Computed values

Calculations on the (101) face of monoclinic Cu₃AsSe₂S₂ (C2) with r2SCAN meta-GGA yield an electron work function of 5.43 eV.
Calculations on the (113) face of tetragonal Ti₂CoAl₈ (P4/mmm) (non-spin-polarized) with r2SCAN meta-GGA yield an electron work function of 4.57 eV.
Calculations on the (110) face of orthorhombic LaIrGe₂ (Cmcm) with r2SCAN meta-GGA yield an electron work function of 3.19 eV.
With r2SCAN meta-GGA, we obtain for the (001) surface of Mg8In (C2/m) an electron work function of 3.78 eV.
Calculations on the (102) face of tetragonal YNiC (P4₂/mmc) (non-spin-polarized) with r2SCAN meta-GGA yield an electron work function of 3.62 eV.
With r2SCAN meta-GGA, we obtain for the (101) face of monoclinic Sc₄TaN₅ (C2/m) an electron work function of 2.11 eV.
Calculations on the (100) face of monoclinic BiInS₂ (P2₁/m) with r²SCAN+rVV10 yield an electron work function of 4.72 eV.
Calculations on the (001) face of orthorhombic PrGeSi (Imma) with r2SCAN meta-GGA yield an electron work function of 4.42 eV.
With r2SCAN meta-GGA, we obtain for the (001) face of orthorhombic HfTi₂Sn (Cmcm) an electron work function of 4.15 eV.
With r2SCAN meta-GGA, we obtain for the (210) face of orthorhombic Zr₃GeSi (Cmmm) an electron work function of 3.74 eV.
With r2SCAN meta-GGA, we obtain for the (112̄) face of monoclinic BaPt₂SnBi (P2₁/m) an electron work function of 3.70 eV.
With r2SCAN meta-GGA, we obtain for the (10-11) surface of kotulskite (PdTe) (P63/mmc) an electron work function of 4.82 eV.
Calculations on the (101) face of orthorhombic VCoP (Pnma) with r2SCAN meta-GGA yield an electron work function of 4.15 eV.
Calculations on the (111) face of monoclinic SnTe₅ (P2/m) with r2SCAN meta-GGA yield an electron work function of 4.80 eV.
Calculations on the (02-21) surface of Ti4Co3 (R-3) with r2SCAN meta-GGA yield an electron work function of 3.60 eV.
Calculations on the (0001) face of trigonal tin ditelluride (P3̄m1) with r²SCAN+rVV10 yield an electron work function of 5.38 eV.
With r2SCAN meta-GGA, we obtain for the (010) face of orthorhombic ScNiGa₂ (Cmcm) (non-spin-polarized) an electron work function of 3.45 eV.
With r2SCAN meta-GGA, we obtain for the (401̄) face of monoclinic Ti₃Nb₂Mo (C2/m) an electron work function of 3.56 eV.
With r2SCAN meta-GGA, we obtain for the (31-2) surface of Sc4TiN5 (C2/m) an electron work function of 2.55 eV.
With r2SCAN meta-GGA, we obtain for the (110) face of tetragonal TlBi₂O₆ (P4₂/mnm) an electron work function of 6.50 eV.
Calculations on the (103) face of tetragonal Sr₂MnZn₂As₂O₂ (I4/mmm) with r2SCAN meta-GGA yield an electron work function of 2.05 eV.
Calculations on the (101̄2) face of hexagonal PbTi₃N₂ (P6₃/mmc) with r2SCAN meta-GGA yield an electron work function of 3.42 eV.
Calculations on the (010) surface of BaNiIn2 (Cmcm) (no spin) with r2SCAN meta-GGA yield an electron work function of 1.89 eV.
With r2SCAN meta-GGA, we obtain for the (11-20) surface of BiCu3Mg2O6 (R-3c) an electron work function of 5.51 eV.
As measured, ZrSi2 (Cmcm) has a work function of 3.95 eV. Calculations on the (130) face of orthorhombic zirconium disilicide (Cmcm) with r2SCAN meta-GGA yield an electron work function of 4.22 eV.
Calculations on the (31-1) surface of Nb2Cr2C3 (C2/m) with r2SCAN meta-GGA yield an electron work function of 4.10 eV.
In the lab, WSi2 (I4/mmm) shows a work function of 4.62 eV. With r2SCAN meta-GGA, we obtain for the (001) face of C11b tungsten disilicide an electron work function of 4.60 eV.
With r2SCAN meta-GGA, we obtain for the (012) face of orthorhombic Ti₄Al (Imma) an electron work function of 3.80 eV.
Calculations on the (001) face of tetragonal LiZr₂Sb₃ (P4̄m2) with r²SCAN+rVV10 yield an electron work function of 4.50 eV.
Calculations on the (401̄) face of monoclinic Fe₈In₂Sn (C2/m) with r2SCAN meta-GGA yield an electron work function of 4.26 eV.
With r2SCAN meta-GGA, we obtain for the (100) surface of Y2Al2Ge3 (C2/m) an electron work function of 4.03 eV.
With r²SCAN+rVV10, we obtain for the (110) face of tetragonal Mg₄ZnIn₃ (P4/mmm) an electron work function of 3.99 eV.